r2SCAN run on Ag2 F6 Mn1 [P3̄m1, No. 164] finished: volume = 12.2 Å³/atom